Computed values

Crystal	Case	Theory	Remark	Result
CO/a-SiO$_2$ (dried surface, strained exposed Si, 1.4 free OH nm⁻²)	coverage 0.69 per nm², reacted: its C on 1 O and 1 Si, inserted into a surface bond, and in the surface 1 Si-O bond opened	ωB97M-V//r2SCAN+rVV10	the same calculation in r2SCAN+rVV10 missed its lab check; one small patch, and a learned potential made the glass; the surface is metastable, as it has a lower form; other products may be lower	energy of reactive adsorption from the gas phase, negative for exothermic adsorption -0.30 eV
clean (010) face of orthorhombic NiSi (Pnma, shortest axis b)	C atom (bonded to 2 H, N and C) of intact adsorbed HNEtMe, adsorbate coverage of 0.89 per nm²	r2SCAN ΔSCF on r2SCAN+rVV10 geometries	its lab check passed, but had no case like this; the thin slab distorts; the surface is metastable, as it has a lower form	C 1s BE (vs. E$_F$, one-point calibration to experiment) 286.36 eV
the reaction CH3C(CH3)N* → CH3C(CH2)N* + H* on N-terminated ε-TaN(10-11)	-	harmonic transition-state theory on rev-vdW-DF2	this method missed its lab check on barriers	log₁₀ of the forward rate constant k$_f$ (s⁻¹) at 200 °C 6.8; log₁₀ of the forward rate constant k$_f$ (s⁻¹) at 300 °C 7.9; log₁₀ of the forward rate constant k$_f$ (s⁻¹) at 400 °C 8.6; log10 k$_b$ (s⁻¹ per site, unit coverages) at 300 °C -1.9
third transition state of HF attack on the silicon nitride model cluster Si(NH$_2$)$_3$-NHSiF$_3$ in aqueous solution (Si–N cleavage pathway)	3 further explicit waters, etchant at 1 mol/L, associative path; at this point: Si-O forms and H transfer	B3LYP-D4/C-PCM	-	Si-N bond distance (bond to the leaving group) 1.785 Å; imaginary-mode frequency ν$_i$ (magnitude) 71 1/cm; Si-O distance (forming bond) 2.650 Å; angle between the incoming and leaving groups at the reaction center 84 °
amorphous Ga-Zn oxide (Ga:Zn = 1:1)	Zn atom (neighbours O at 1.90, 1.92 and 2.00 Å; nearest metal Ga at 2.63 Å; 4.88 Å from the defect) at an O vacancy holding one H (charge 0; as H on metal; the missing O was bonded to 1 Ga and 2 Zn; nearest metals Zn at 1.5 Å, Zn at 2.1 Å, Ga at 2.7 Å, Ga at 3.0 Å and Ga at 3.4 Å)	LAK on r2SCAN geometries	a learned potential made the glass; this form is never the stable one in HSE06	s-projected atomic spin population (PAW sphere) 0.038 electrons; p-electron spin moment of the atom within its PAW sphere 0.054 electrons; d component of the site-projected spin magnetisation (PAW sphere) 0.021 electrons
freestanding HfO$_2$ membrane with (211) faces and 2 cation layers, derived from the antipolar orthorhombic Pbca polymorph	indexed with a = 10.0 Å, b = 5.2 Å, c = 5.0 Å, no adsorbates	r2SCAN+rVV10	not checked against measurements	average Bader charge on the cations of cation plane 1, counting inwards from the surface (mean of the two sides) 2.63 e
pristine W(110)	reaction Si2Cl6 → Si(SiCl3)Cl2* + Cl* at a full inhibitor layer of butanethiol (bound by BuSH → C4H9* + S* + ½ H2; 2.7 per nm²), 1.48 nm² supercell	r2SCAN+rVV10	not checked against measurements; from a constrained structure, not a true saddle; the true top may be higher	E$_{TS}$ relative to the separated reactants 0.02 eV; transition-state energy relative to the adsorbed state 0.68 eV; ΔE$_{TS}$, inhibited minus uninhibited surface, each at its best site 0.77 eV
a Ga vacancy near the interface of Al2O3 on GaN(0001)	1.6 Å into the GaN from interface 2, the N face, (000-1), of GaN against Al2O3, at a site bonded to 4 N	r2SCAN	one site in one model; a metastable level in HSE06; the same calculation in HSE06 missed its lab check	0/-1 trap level above the GaN valence band edge 0.89 eV
Pca2_1 ZrO$_2$ (001) slab in vacuum (6 cation layers)	polarization axis c, 1×2 in-plane supercell with 2 OH⁻ bound to the positively poled face and 2 H⁺ to the negatively poled face, 1 Si replacing Zr per 53 Å² in the latter's outermost cation layer	r2SCAN+rVV10	not checked against measurements	solution energy with α-cristobalite consumed and monoclinic ZrO$_2$ released -0.719 eV per Si
pristine Mo(110)	MoCl5 adsorbed on a full inhibitor layer of isopropanol (bound by iPrOH → C3H7O* + ½ H2; 3.9 per nm²), 1.54 nm² supercell	r2SCAN+rVV10	not checked against measurements; the inhibitors move aside, over an unknown barrier	molecular ΔE$_{ads}$ (negative for binding) -4.96 eV
clean (100)-oriented TiN surface	O atom (in C8H10O2Ru; bonded to C, and to Ti of the surface; O-C 1.19 Å, O-surface Ti 2.24 Å) of the adsorbed product of the step Ru(dmbd)(CO)3 → Ru(dmbd)(CO)2* + CO* (dmbd = 2,3-dimethylbutadiene), adsorbate coverage of 0.86 per nm²	RPBE ΔSCF on r2SCAN+rVV10 geometries	its lab check passed, but had no case like this; the product may have lower forms	O 1s BE (vs. E$_F$, one-point calibration to experiment) 532.83 eV
*C$_2$H$_5$ → *C$_2$H$_4$ + *H over Ir(211)	-	harmonic transition-state theory on RPBE//rev-vdW-DF2	-	log₁₀ of the forward rate constant k$_f$ (s⁻¹) at 200 °C 9.9; log₁₀ of the forward rate constant k$_f$ (s⁻¹) at 300 °C 10.4; log₁₀ of the forward rate constant k$_f$ (s⁻¹) at 400 °C 10.9; log10 k$_b$ (s⁻¹ per site, unit coverages) at 300 °C 4.9